First-principles data

Q: What does PBEsol give for randomly placed interstitial H atoms in Ti (P63/mmc) (3.1 per 100 lattice sites)?
A: The mass per unit volume is 4.75 g/cc and the volumetric strain with respect to the ideal crystal with an equal number of sites (error bar of at least 0.5 percentage points) is 0.2 %.